First-principles data

When GeSiO4 in P21 (+1.5% shear strain between [001] and [010]) is calculated with PET-OMat-S (machine-learned potential), the energy relative to the unstrained structure is 0.615 meV per atom and the shearing stress is 0.827 GPa.
When PdNiCo10Fe2Mn2 in I4/mmm, no. 139 (+1% biaxial strain in the (001) plane) is calculated with MACE-MPA-0 (machine-learned potential), the energy relative to the unstrained structure is 0.823 meV per atom and the mean in-plane stress σ∥ (positive = tensile) is 1.089 GPa.